α-cristobalite SiO2(101) with 4.9 single Si-OH groups per nm², reaction O-H* + SiMe(OMe)3 → O-SiMe(OMe)2* + MeOH (first ligand exchange), 1.63 nm² cell by r2SCAN+rVV10 (remark: this method missed its lab check on barriers; a higher saddle may lie on the way) -> activation barrier (from the adsorbed state) 1.13 eV, transition-state energy (relative to the separated reactants) 0.05 eV, reverse barrier (from the adsorbed products) 1.13 eV
slab of Si0.5Ge0.5(100) with OH and H bonded to the Si and Ge atoms of each dimer, respectively, on alternating sides of the row, etch step (*Ge)(*GeH)(*Si)Si(OH) + HBr(g) → (*Ge)(*GeH)(*Si)SiBr + H2O(g) (HBr replacing OH), at the Si that starts bonded to O at 1.66, Si at 2.36, Ge at 2.40 and Ge at 2.47 Å, whose 1.66 Å bond breaks, 1.22 nm² cell by HSE06-D3(BJ)//r2SCAN+rVV10 with a ωB97M-V cluster correction (remark: r2SCAN+rVV10 missed its lab check on barriers; one random arrangement of the alloy) -> activation barrier (from the adsorbed state) 0.66 eV, transition-state energy (relative to the separated reactants) 0.25 eV, reverse barrier (from the adsorbed products) 0.97 eV
Si(100)-(2×1), with one H on each dimer atom, etch step (*Si)2(*SiH)Si(OH) + H2O(g) + NH3(g) → (*Si)(*SiH)Si(OH)2 + *SiH + NH3(g) (H2O breaking the Si-Si back bond, with NH3 as the proton's relay), 1.18 nm² cell by HSE06-D3(BJ)//r2SCAN+rVV10 (remark: r2SCAN+rVV10 missed its lab check on barriers; a higher saddle may lie on the way; the saddle covers only a later part of the step) -> activation barrier (from the adsorbed state) 1.58 eV, transition-state energy (relative to the separated reactants) 0.54 eV
OH-terminated amorphous Al2O3 (7.2 OH/nm²), reaction O-H* + HfCl4 → O-HfCl3* + HCl (first ligand exchange), 1.11 nm² cell by ωB97M-V//r2SCAN+rVV10 (remark: r2SCAN+rVV10 missed its lab check on barriers; one patch of a glass that a learned potential made; other bonds change too; the saddle may be that of another motion) -> activation barrier (from the adsorbed state) 0.87 eV, transition-state energy (relative to the separated reactants) -1.92 eV, reverse barrier (from an intermediate) 0.13 eV, overall barrier (largest rise from any state to a later one, desorption included) 1.13 eV
bare Ru(0001), reaction MoCl5 → MoCl5* (between the inhibitors) at a full inhibitor layer of butanethiol (bound by BuSH → C4H9S* + ½ H2; 5.7 per nm²), less one molecule per cell,, 1.57 nm² cell by rev-vdW-DF2//r2SCAN+rVV10 (remark: not checked against measurements; the adsorbed precursor is ionized, so this holds only at about one per cell; the inhibitors move aside, over an unknown barrier; the top may be a constrained point on the way into the layer) -> activation barrier (from the adsorbed state) 0.43 eV
β-Si3N4(0001) with 6.0 surface NH2 and 6.0 surface NH species per square nanometre, reaction N-SiH2Cl* + H → N-SiHCl* + H2 (hydrogen abstraction by a radical; following N-H* + SiH2Cl2 → N-SiH2Cl* + HCl; the grafted Si is bonded to one NH of the surface), 1.50 nm² cell by rev-vdW-DF2//r2SCAN+rVV10 (remark: not checked against measurements) -> activation barrier (from the adsorbed state) 0.00 eV, transition-state energy (relative to the separated reactants) -0.11 eV, reverse barrier (from the adsorbed products) 0.72 eV, overall barrier (largest rise from any state to a later one, desorption included) 0.06 eV
adsorbate-free amorphous HfO2, etch step CHF3(g) → CF2 (near the surface, with no covalent bond to it) + F (on 1 Hf) + H (on 1 O) (CHF3 breaking its C-F bond), 1.19 nm² cell by RPBE//r2SCAN+rVV10 (remark: not checked against measurements; one patch of a glass that a learned potential made) -> activation barrier (from the adsorbed state) 0.60 eV, transition-state energy (relative to the separated reactants) 0.44 eV, reverse barrier 0.33 eV
clean TiN(100), reaction [C5H7O2]* + Zr(NMe2)4 → NMe2* + [C5H7O2]Zr(NMe2)3* (Zr(NMe2)4 = tetrakis(dimethylamido)zirconium) at a full inhibitor layer of acetylacetone (enol) (bound by Hacac → C5H7O2* + ½ H2; 3.4 per nm²), 1.78 nm² cell by optB88-vdW//r2SCAN+rVV10 (remark: not checked against measurements; from a constrained structure, not a true saddle; its electronic state is in doubt) -> activation barrier (from the adsorbed state) 4.15 eV
non-crystalline CaMgSi2O6, reaction Ca-O + H2O → Ca-OH + H-O of one molecule with one Ca-O bond, at one 2.27 Å bond picked as typical, with the attacked Ca bonded to 6 O, and the leaving O to 1 Si and 2 Ca at angles of 117° and 135° to the bond by r2SCAN on r2SCAN+rVV10 geometries (remark: barely checked against measurements; a learned potential made the glass; other bonds change too; probably about 0.2 eV too low, to judge by coupled cluster on molecules; the search is unsure in glasses with a metal; includes the molecule's move from another atom, where it may react more easily; the attacked bond doesn't fully break) -> activation barrier (from the molecule's lowest state beside the bond) 1.94 eV
Au(111) with 3.4 Cl per nm² on its terrace, etch step *AuCl2 + *Cl → AuCl3(g) (the Au is an adatom, and takes Cl from the terrace), 1.16 nm² cell by RPBE//r2SCAN+rVV10 (remark: not checked against measurements; the saddle may be that of another motion) -> activation barrier (from the start of the path) 0.75 eV, reverse barrier (from the adsorbed products) 0.10 eV, overall barrier (largest rise from any state to a later one, desorption included) 1.66 eV
fluorinated bixbyite In2O3(111), F areal density 3.4 × 10¹⁴ cm⁻², ligand transfer F* + SOCl2 → Cl* + SOFCl, which hands Cl to a top In atom (originally bonded to 3 O and 3 F), 1.78 nm² cell by HSE06-D3(BJ)//r2SCAN+rVV10 (remark: r2SCAN+rVV10 missed its lab check on barriers; a higher saddle may lie on the way; the barrier may be largely the molecule's release from another site) -> activation barrier (from the adsorbed state) 1.34 eV, transition-state energy (relative to the separated reactants) 0.39 eV, reverse barrier (from the adsorbed products) 0.22 eV
a-Ta2O5 with a surface OH coverage of 4.7 per nm², reaction OH* + EtOH → OEt* + H2O (EtOH = ethanol), 1.27 nm² cell by r2SCAN+rVV10 (remark: this method missed its lab check on barriers; one patch of a glass that a learned potential made; the slab has a lower form) -> activation barrier (from the adsorbed state) 0.74 eV, transition-state energy (relative to the separated reactants) -0.46 eV
hydroxylated m-ZrO2(-111) slab carrying 4.5 bridging OH per nm², reaction O-H* + HfI4 → O-HfI3* + HI, 1.33 nm² cell by optB88-vdW//r2SCAN+rVV10 (remark: r2SCAN+rVV10 missed its lab check on barriers; a lower path may exist; includes a rearrangement of the surface; other bonds change too) -> activation barrier (from the adsorbed state) 1.11 eV
amorphous TiO2 with 4.1 OH per nm², reaction O-H* + HfCp2Me2 → O-Hf(C5H5)Me2* + CpH (HfCp2Me2 = bis(cyclopentadienyl)dimethylhafnium), 1.46 nm² cell by HSE06-D3(BJ)//r2SCAN+rVV10 (remark: r2SCAN+rVV10 missed its lab check on barriers; one patch of a glass that a learned potential made) -> activation barrier (from the adsorbed state) 1.23 eV, transition-state energy (relative to the separated reactants) -0.13 eV
bare Mo(110), reaction Al(iBu)3 → C12H26Al* + H* (by C-H scission; Al(iBu)3 = triisobutylaluminium), 1.54 nm² cell by rev-vdW-DF2//r2SCAN+rVV10 (remark: r2SCAN+rVV10 missed its lab check on barriers; a lower path may exist) -> activation barrier (from the adsorbed state) 0.46 eV, transition-state energy (relative to the separated reactants) -2.13 eV
bare RuAl(110), etch step Cl2(g) → 2 Cl (each on 1 Al and 2 Ru) (Cl2 breaking its Cl-Cl bond), 1.00 nm² cell by r2SCAN+rVV10 (remark: not checked against measurements; no saddle was found; r2SCAN+rVV10's magnetism here may be an artefact) -> activation barrier (from the start of the path) 0.00 eV